{"compound": "Hf2CN", "space_group": "P2/m", "method": "DFT (r2SCAN)", "mean density of states in a window of roughly ±0.4 eV centred on EF [states/eV per atom]": 0.215}
{"compound": "trigonal CoNi₂Si₆", "space_group": "P3̄m1", "system": "neutral cobalt-on-silicon antisite defect (next to 4 Ni), cell size N_atoms = 36", "method": "DFT (PBE)", "remark": "doubtful", "mean density of states in a window of roughly ±0.4 eV centred on EF [states/eV per atom]": 0.331}
{"compound": "HfTaTe4", "system": "Sc substituting for Hf in a sheet, 16.7% Sc", "method": "DFT (PBE)", "mean density of states in a window of roughly ±0.4 eV centred on EF [states/eV per atom]": 0.451}
{"compound": "trigonal Ga₂NP", "space_group": "P3m1", "system": "carbon at the nitrogen position, sublattice concentration 1/9", "method": "DFT (PBEsol)", "mean density of states in a window of roughly ±0.4 eV centred on EF [states/eV per atom]": 0.101}
{"compound": "rhombohedral LiOsO₃", "space_group": "R3̄c", "system": "rhenium at the osmium position, sublattice concentration 1/8", "method": "DFT (PBE)", "mean density of states in a window of roughly ±0.4 eV centred on EF [states/eV per atom]": 0.560}
{"compound": "θ-TaN", "space_group": "P-6m2", "method": "DFT (r2SCAN)", "mean density of states in a window of roughly ±0.4 eV centred on EF [states/eV per atom]": 0.039}
{"compound": "cubic RuSi₂", "space_group": "Fm3̄m", "method": "DFT (r2SCAN)", "remark": "doubtful", "mean density of states in a window of roughly ±0.4 eV centred on EF [states/eV per atom]": 0.596}
{"compound": "TaSi2C2Sn", "space_group": "Imm2", "method": "TPSS", "mean density of states in a window of roughly ±0.4 eV centred on EF [states/eV per atom]": 0.349}
{"compound": "IrO2", "space_group": "P42/mnm", "method": "DFT (LDA)", "mean density of states in a window of roughly ±0.4 eV centred on EF [states/eV per atom]": 0.491}
{"compound": "hexagonal TiMo₃S₈", "space_group": "P6̄m2", "system": "neutral vacancy on the molybdenum sublattice (site 1 of 2), cell size N_atoms = 36", "method": "GFN1-xTB (tight binding)", "mean density of states in a window of roughly ±0.4 eV centred on EF [states/eV per atom]": 0.397}
{"compound": "monoclinic Hf₂Ti₄C₃N₃", "space_group": "Cm", "system": "neutral vacancy on the carbon sublattice (next to 1 Hf and 5 Ti), cell size N_atoms = 36", "method": "DFT (PBEsol)", "mean density of states in a window of roughly ±0.4 eV centred on EF [states/eV per atom]": 0.286}
{"compound": "trigonal TiTaNbC₃", "space_group": "P3m1", "system": "vanadium at the tantalum position, sublattice concentration 1/4", "method": "DFT (r2SCAN)", "mean density of states in a window of roughly ±0.4 eV centred on EF [states/eV per atom]": 0.343}
{"compound": "monoclinic Zr₂TiPdSi₄", "space_group": "Pm", "method": "AM05", "mean density of states in a window of roughly ±0.4 eV centred on EF [states/eV per atom]": 0.454}
{"compound": "orthorhombic Ti₃MoAl₈", "space_group": "Imm2", "system": "neutral titanium-on-aluminum antisite defect (site 1 of 8), cell size N_atoms = 24", "method": "vdW-DF-cx", "mean density of states in a window of roughly ±0.4 eV centred on EF [states/eV per atom]": 0.580}
{"compound": "trigonal Li₆CdTl₅", "space_group": "P3m1", "method": "DFT (PBEsol)", "mean density of states in a window of roughly ±0.4 eV centred on EF [states/eV per atom]": 0.348}
{"compound": "orthorhombic ordered EuPtAl₂.₅Ga₀.₅", "space_group": "Amm2", "method": "DFT (PBEsol)", "mean density of states in a window of roughly ±0.4 eV centred on EF [states/eV per atom]": 1.085, "spin polarisation near the Fermi level [%]": 60.24, "largest local magnetic moment (spin contribution) [Bohr magnetons]": 6.648, "formation energy referenced to the I4mm phases of EuPtGa₃ and EuPtAl₃ [meV atom⁻¹]": -33.94}
{"compound": "orthorhombic WMo₂ReS₈", "space_group": "Pmm2", "system": "neutral vacancy on the sulfur sublattice (next to 1 Mo and 2 W), cell size N_atoms = 24", "method": "rev-vdW-DF2", "mean density of states in a window of roughly ±0.4 eV centred on EF [states/eV per atom]": 0.357}
{"compound": "tetragonal Fe₃Co₂Ni", "space_group": "P4/mmm", "system": "palladium at the nickel position, sublattice concentration 1/4", "method": "revTPSS", "mean density of states in a window of roughly ±0.4 eV centred on EF [states/eV per atom]": 0.797, "spin polarisation near the Fermi level [%]": -57.80, "total magnetic moment per cell [Bohr magnetons]": 49.68, "largest local magnetic moment (spin contribution) [Bohr magnetons]": 2.831}
{"compound": "hexagonal TaMoSe₄", "space_group": "P6̄m2", "system": "neutral hydrogen at an interstitial site, cell size N_atoms = 24", "method": "DFT (PBE)", "mean density of states in a window of roughly ±0.4 eV centred on EF [states/eV per atom]": 0.264}
{"compound": "trigonal PbSiGe₂", "space_group": "P3m1", "method": "revPBE", "remark": "doubtful", "mean density of states in a window of roughly ±0.4 eV centred on EF [states/eV per atom]": 0.123}
{"compound": "TiNbSi4", "space_group": "P21/m", "method": "PW91", "mean density of states in a window of roughly ±0.4 eV centred on EF [states/eV per atom]": 0.400}
{"compound": "Ni2Ge", "space_group": "P63/mmc", "system": "Cd substituting for Ge, 8.33% Cd", "method": "revPBE", "mean density of states in a window of roughly ±0.4 eV centred on EF [states/eV per atom]": 0.616}
{"compound": "TaMoN2", "space_group": "P-3m1", "system": "neutral Ta-on-Mo antisite, 36-atom cell", "method": "DFT (PBE)", "mean density of states in a window of roughly ±0.4 eV centred on EF [states/eV per atom]": 0.360}
{"compound": "monoclinic Sn₃Ge₈C", "space_group": "Pm", "system": "neutral carbon interstitial, cell size N_atoms = 24", "method": "vdW-DF-C09", "mean density of states in a window of roughly ±0.4 eV centred on EF [states/eV per atom]": 0.180}
{"compound": "LiAg2", "space_group": "P-3m1", "system": "In substituting for Ag, 1 in 18", "method": "vdW-DF-cx", "remark": "doubtful", "mean density of states in a window of roughly ±0.4 eV centred on EF [states/eV per atom]": 0.235}
{"compound": "trigonal PtSeTe", "space_group": "P3m1", "system": "neutral platinum-on-selenium antisite defect, cell size N_atoms = 27", "method": "DFT (PBE)", "mean density of states in a window of roughly ±0.4 eV centred on EF [states/eV per atom]": 0.306}
{"compound": "trigonal NbWS₂Se₂", "space_group": "P3m1", "system": "chlorine at the selenium position (next to 3 Nb), Cl doping level: 25%", "method": "GFN1-xTB (tight binding)", "mean density of states in a window of roughly ±0.4 eV centred on EF [states/eV per atom]": 0.455}
{"compound": "trigonal TiPtSSe₃", "space_group": "P3m1", "system": "neutral hydrogen at an interstitial site, cell size N_atoms = 24", "method": "PBE+D3(BJ)", "remark": "doubtful", "mean density of states in a window of roughly ±0.4 eV centred on EF [states/eV per atom]": 0.350}
{"compound": "orthorhombic TiOBr", "space_group": "Pmmn", "method": "rev-vdW-DF2", "mean density of states in a window of roughly ±0.4 eV centred on EF [states/eV per atom]": 0.536}
{"compound": "Ir3Ge7-type Mo₃Sb₇", "method": "WC", "remark": "doubtful", "mean density of states in a window of roughly ±0.4 eV centred on EF [states/eV per atom]": 0.719}
{"compound": "Co2IrAl3", "space_group": "P-3m1", "method": "SCAN", "remark": "doubtful", "mean density of states in a window of roughly ±0.4 eV centred on EF [states/eV per atom]": 0.344}
{"compound": "AuSb2", "space_group": "Pa-3", "system": "neutral Sb-on-Au antisite, 24-atom cell", "method": "DFT (r2SCAN)", "mean density of states in a window of roughly ±0.4 eV centred on EF [states/eV per atom]": 0.360}